We ran HSE06+D3 on Zn4TeSe3 (Pmm2) and found that its magnetic moment per atom is 0.00 μB per atom.

We ran DFT (PBEsol) on Ti4AgC3 (P63/mmc) and found that its magnetic moment per atom is 0.00 μB per atom.

We ran HSEsol on α-rubidium azide and found that its magnetic moment per atom is 0.00 μB per atom.

When Bi3O2S3 (I4/mmm) is calculated with r2SCAN+D4, the magnetic moment per atom is 0.00 μB per atom.

When ThIrP (I41md) is calculated with DFT (r2SCAN), the magnetic moment per atom is 0.00 μB per atom.

When LiSb3O8 (P21/c) is calculated with DFT (r2SCAN), the magnetic moment per atom is 0.00 μB per atom.

We ran r2SCAN+rVV10 on WMo3Sb4O4F36 (P1) and found that its magnetic moment per atom is 0.00 μB per atom.

When γ-dicalcium germanate is calculated with DFT (r2SCAN), the magnetic moment per atom is 0.00 μB per atom.

We ran DFT (r2SCAN) on CsSmO2 (P63/mmc) (remark: 4f moments left out) and found that its magnetic moment per atom is 0.00 μB per atom.

We ran r2SCAN+rVV10 on CuInSiTe4 (I-4) and found that its magnetic moment per atom is 0.00 μB per atom.

We ran r2SCAN+U+rVV10 on NiGeO3 (R-3) and found that its magnetic moment per atom is 0.00 μB per atom.

We ran DFT (r2SCAN) on Sc3Ge (P42/n) (remark: the magnetic order is undecided) and found that its magnetic moment per atom is 0.37 μB per atom.